Calculated properties

With PBE+U, we obtain for Mn3YBa2O7 (Pmmm) a largest single-site spin moment (m_max) of 4.350 μ_B.
Calculations on Sn4CdCo (I4/mcm) with PBE yield a largest single-site spin moment (m_max) of 0.390 μ_B.
With PBE+U, we obtain for Y2CrFeO6 (P21/c) a largest single-site spin moment (m_max) of 4.270 μ_B.
With PBE+U, we obtain for CaFe2Si2O8 (P-3c1) a largest single-site spin moment (m_max) of 4.260 μ_B.
Calculations on SnSrFeBiO6 (F-43m) with PBEsol (remark: not the ground state) yield a largest single-site spin moment (m_max) of 2.373 μ_B.
With r2SCAN, we obtain for V2Ag4O7 (P-3m1) a largest single-site spin moment (m_max) of 0.000 μ_B.
Calculations on FeRuBi2O6 (R3) with HSE03 (remark: doubtful) yield a largest single-site spin moment (m_max) of 4.125 μ_B.
Calculations on Ga2Fe12Mn3Ba2 (R-3m) with PBE yield a largest single-site spin moment (m_max) of 2.150 μ_B.